First-principles data

[DFT (r2SCAN)] Rb2KYbF6 [P2_1/c, no. 14]: energy of formation = -3.46 eV/atom
[DFT (r2SCAN)] Zr2TiNi3PdAs4 [Pm]: mean Bader charge (Zr) = 1.64 e, mean Bader charge (Ti) = 1.42 e, mean Bader charge (Ni) = -0.20 e, mean Bader charge (Pd) = -0.46 e, mean Bader charge (As) = -0.91 e
[hybrid DFT (HSE06)] CoRhIr6 [P4/mmm, no. 123]: theoretical band gap = 0.00 eV
[DFT (r2SCAN)] CaY2Ag3 [P4/mmm, no. 123]: nearest neighbours (Y–Ag) = 3.08 Å, nearest neighbours (Ca–Ag) = 3.25 Å
[DFT (r2SCAN)] Pd5Ga2 [Pnma]: energy of formation = -0.57 eV/atom
[r2SCAN+rVV10] Fr2KGdBr6 [Fm-3m, no. 225]: sizes of spin moments (with spin-orbit coupling, Gd) = 6.93 μB, net spin moment (with spin-orbit coupling) = 6.97 μB per formula unit
[r2SCAN+rVV10] Rb2Pa2USe6 [C2/m, no. 12]: net moment = 0.55 μB/atom
[DFT (r2SCAN)] Sc3Co2Ga7 [P2/m, no. 10]: states at the Fermi level = 0.45 per eV per atom
[r2SCAN+rVV10] CaLa3N [Pm-3m, no. 221]: theoretical band gap = 0.00 eV
[r2SCAN+rVV10] Y4SiSbTe2 [P2/m, no. 10]: plasma frequency = 3.47 eV, rms Fermi velocity = 7.11 ×10⁵ m/s, resistivity times mean free path = 29.3 ×10⁻¹⁶ Ω m², lowest plasma frequency = 3.31 eV, highest plasma frequency = 3.63 eV, resistivity times mean free path along best axis = 28.0 ×10⁻¹⁶ Ω m²
[DFT (r2SCAN)] Ca3YAl8 [P3m1, no. 156]: width of hyperbolic range = 0.00 eV, mean interband ε2 from 800 to 2500 nm = 43
[DFT (r2SCAN)] WMnCoIr [Pmmm, no. 47]: energy of formation = -0.10 eV/atom